Calculated properties

Compound, Space group, System, Method, Remark, Energy of formation [eV]
Au4Cu3In, "C2/m, monoclinic", "neutral Cu on the In site (Cu_In), 32-atom cell, from the pure elements", HSE06 hybrid DFT, doubtful: it includes the strain energy of another functional's geometry, 0.43
Ti8C4NO3, "R-3m, rhombohedral", "neutral Ti monovacancy (V_Ti) (next to 3 C, 1 N and 2 O), 32-atom cell, from the pure elements", SevenNet-0 (machine-learned potential), -, 3.54
HfTiIr2Co2Zn2, "P-4m2, tetragonal", "neutral Ir monovacancy (V_Ir), 32-atom cell, from the pure elements", DFT (PBEsol), -, 2.01
TiHf5C5N, "P2/m, monoclinic", "neutral interstitial C (C_i), 24-atom cell, from the pure elements", MACE-MPA-0 (machine-learned potential), -, 3.74
HfAuAl, "P-6m2, hexagonal", "neutral Au monovacancy (V_Au), 36-atom cell, from the pure elements", SCAN+rVV10, doubtful: it includes the strain energy of another functional's geometry, 3.40
NaAuO2, "Cmcm, orthorhombic", "neutral Au monovacancy (V_Au), 48-atom cell, from the pure elements", r2SCAN meta-GGA, -, 3.57
YScN2, "C2/m, monoclinic", "neutral interstitial Sc (Sc_i), 32-atom cell, from the pure elements", HSE06 hybrid DFT, doubtful: it includes the strain energy of another functional's geometry, 5.76
Pb2STe, "R-3m, rhombohedral", "neutral Pb on the S site (Pb_S), 32-atom cell, from the pure elements", HSE06 hybrid DFT, doubtful: it includes the strain energy of another functional's geometry, 3.13
Ra2LuSbO6, "Fm-3m, cubic", "neutral interstitial Lu (Lu_i), 30-atom cell, from the pure elements", r2SCAN meta-GGA, -, 8.11
Sr2SnGe2, "P4/mbm, tetragonal", "neutral interstitial Sr (Sr_i), 30-atom cell, from the pure elements", HSE06 hybrid DFT, doubtful: it includes the strain energy of another functional's geometry, 2.07
Ba2Sr2Cu, "P4/mmm, tetragonal", "neutral interstitial Sr (Sr_i), 30-atom cell, from the pure elements", r2SCAN+SOC, "doubtful: the cell, or its vacuum, may be too small for this result", 0.83
Sc6AsP2Sb3, "C2/m, monoclinic", "neutral O interstitial (O_i), 36-atom cell, from the pure elements", r2SCAN meta-GGA, -, -1.79
KAuI4, P21/c, "neutral K vacancy, 24-atom cell, from the pure elements", r2SCAN meta-GGA, -, 4.19
LaNi6Cu6, "C2/m, monoclinic", "neutral Cu monovacancy (V_Cu) (site 3 of 3), 26-atom cell, from the pure elements", SevenNet-l3i5 (machine-learned potential), -, 1.02
Ni2SeS3, -, "neutral Ni vacancy (next to 6 S) in a sheet, 36-atom cell, from the pure elements", DFT-LDA, doubtful: it includes the strain energy of another functional's geometry, 2.67
Na2ScCrSe4, "P2/m, monoclinic", "neutral Na monovacancy (V_Na) (site 1 of 2), 32-atom cell, from the pure elements", DFT (PBEsol), -, 2.10